Computed values

Task: estimate the DFT (PBEsol) result for the neutral In vacancy (site 2 of 5) in In5Ga2P4As3 (Cm) (42-atom cell, from the pure elements) (remark: doubtful).
Answer: defect formation energy 3.30 eV

Q: What does DFT-LDA give for neutral Mg on the Si site in Mg2Pt3Si (R-3m) (24-atom cell, from the pure elements) (remark: doubtful: it includes the strain energy of another functional's geometry)?
A: The defect formation energy is 0.61 eV.

Task: estimate the PET-OMAD-S (machine-learned potential) result for a neutral Pt-on-Cu antisite in BaPtCu (P-6m2) (24-atom cell, from the pure elements).
Answer: defect formation energy -0.55 eV

Q: What does DFT (PBEsol) give for the neutral Tl self-interstitial in TlAlMo2O8 (P-3m1) (36-atom cell, from the pure elements)?
A: The defect formation energy is 1.86 eV.

Task: estimate the HSE06+D3(BJ) result for the neutral Te self-interstitial in Ga8Te3SeS4 (P1) (32-atom cell, from the pure elements) (remark: doubtful: it includes the strain energy of another functional's geometry).
Answer: defect formation energy 1.73 eV

Q: What does r2SCAN meta-GGA give for a neutral Rh vacancy in Fe2RhNi9 (P4/mmm) (48-atom cell, from the pure elements) (remark: doubtful: it includes the strain energy of another functional's geometry)?
A: The defect formation energy is 0.96 eV.

Task: estimate the MACE-MPA-0 (machine-learned potential) result for the neutral Sn vacancy in Cs2BaSn2Te4 (C2/m) (27-atom cell, from the pure elements).
Answer: defect formation energy 1.11 eV

Q: What does DFT (PBEsol) give for neutral Al on the Cu site (next to 8 Cu) in VCu5Al2 (Pmmm) (32-atom cell, from the pure elements)?
A: The defect formation energy is -0.11 eV.

Q: What does r2SCAN meta-GGA give for the neutral Sn vacancy (site 2 of 2) in a sheet of HfNbSn2S8 (36-atom cell, from the pure elements)?
A: The defect formation energy is 3.53 eV.

Task: estimate the r2SCAN meta-GGA result for a neutral Zr vacancy in HfZr4TiSi4 (P4/m) (30-atom cell, from the pure elements).
Answer: defect formation energy 4.29 eV

Task: estimate the r2SCAN+rVV10 result for the neutral Cl vacancy (site 2 of 2) in K2TlCl3 (Immm) (30-atom cell, from the pure elements).
Answer: defect formation energy 4.28 eV

Task: estimate the OFR2 result for the neutral Pt vacancy in Y4PtAl3 (Pmm2) (32-atom cell, from the pure elements) (remark: doubtful: it includes the strain energy of another functional's geometry).
Answer: defect formation energy 3.34 eV